According to r²SCAN on HSE06 geometries, Ge_{N} in β-Si3N4 (charge 0, spin 1/2, on the N site with 3 Si at a mean 1.73 Å, about C3h symmetry, nucleus: N with 3 Si at 1.71 to 1.74 Å, 3.04 Å from the atom with the most spin, mean of 6 alike) (remark: this charge is never the stable one) has a ¹⁴N NQCC of -2.11 MHz and a net spin within the atom's Voronoi cell of 0.017 electrons.

At the r²SCAN on HSE06 geometries level, Cl_{N} in 2H-AlN (charge -1, spin 1/2, about Cs symmetry, nucleus: N with 4 Al at 1.88 to 1.99 Å, 1.99 Å from the atom with the most spin, mean of 2 alike) shows a ¹⁴N NQCC of -0.34 MHz and a net spin within the atom's Voronoi cell of 0.031 electrons.

At the r²SCAN on HSE06 geometries level, F on N's site next to a vacancy of Ga in wurtzite GaN [P63mc] (charge 0, spin 1/2, about C1 symmetry, nucleus: N with 4 Ga at 1.95 to 1.96 Å, 2.98 Å from the atom with the most spin) shows a ¹⁴N NQCC of 0.10 MHz and a net spin within the atom's Voronoi cell of 0.041 electrons.